Simulation summary

PET-MAD-S 1.6 (machine-learned potential) gives orthorhombic Ga3Al3P5As (Pmm2) (+1% uniaxial strain along [100]) a ΔE vs. the undeformed cell of 0.787 meV/atom and a uniaxial normal stress (compression negative) of 1.197 GPa.
EAM (force field) gives orthorhombic TiMoCoAl intermetallic (Pmmm) (-1.5% biaxial strain in the (010) plane) (remark: doubtful: it relaxed to a cell whose proportions differ from the given one's by over 8%) a ΔE vs. the undeformed cell of 4.843 meV/atom and a mean in-plane normal stress in the tension-positive convention of -3.412 GPa.
PET-MAD-S 1.6 (machine-learned potential) gives monoclinic ordered PbSe0.75Te0.25 (C2/m) (+1.5% biaxial strain in the (100) plane) a ΔE vs. the undeformed cell of 2.227 meV/atom and a mean in-plane normal stress in the tension-positive convention of 0.750 GPa.
PET-OMAD-S+D3(BJ) (machine-learned potential) predicts that a free-standing 2D crystal of tin platinum selenide (SnPtSe4) (+2.4% uniaxial strain in its plane, at right angles to a shortest lattice vector, other dimensions held) has a ΔE vs. the undeformed cell of 4.501 meV/atom and a 2D uniaxial stress σ (positive in tension) of 1.508 N/m.
MACE-MPA-0 (machine-learned potential) predicts that monoclinic ruthenium cobalt nickel germanide (RuCoNi2Ge4) (Pm) (+3% biaxial strain in the (001) plane) has a ΔE vs. the undeformed cell of 17.25 meV/atom and a mean in-plane normal stress in the tension-positive convention of 6.168 GPa.
GGA-PBEsol gives paraelectric CsH2PO4 (-4.5% uniaxial strain along [001], other dimensions held) a ΔE vs. the undeformed cell of 4.018 meV/atom and a uniaxial normal stress (compression negative) of -2.229 GPa.
rigid-ion Morse (force field) gives zinc oxide (ZnO) (+1.5% uniaxial strain along [0001]) a ΔE vs. the undeformed cell of 0.830 meV/atom and a uniaxial normal stress (compression negative) of 1.593 GPa.
MACE-MPA-0 (machine-learned potential) gives monoclinic niobium molybdenum platinum silicide (NbMoPt4Si6) (Pm) (-1.5% uniaxial strain along [010]) a ΔE vs. the undeformed cell of 1.772 meV/atom and a uniaxial normal stress (compression negative) of -2.531 GPa.
GGA-PBEsol predicts that monoclinic Mg2GeSiO6 (Cc) (+3% shear strain between [100] and [010]) has a ΔE vs. the undeformed cell of 1.795 meV/atom and a tangential stress of 1.667 GPa.
SevenNet-0 (machine-learned potential) predicts that orthorhombic MoPtNi intermetallic (Imm2) (+2% uniaxial strain along [001]) has a ΔE vs. the undeformed cell of 1.771 meV/atom and a uniaxial normal stress (compression negative) of 2.021 GPa.
r²SCAN gives YScInN3 (C2/m) (+0.75% shear strain between [010] and [001]) a ΔE vs. the undeformed cell of 0.302 meV/atom and a tangential stress of 1.006 GPa.
PET-OMat-S (machine-learned potential) gives TiRu3O8 (Immm) (+0.8% biaxial strain in the (001) plane) a ΔE vs. the undeformed cell of 2.403 meV/atom and a mean in-plane normal stress in the tension-positive convention of 4.331 GPa.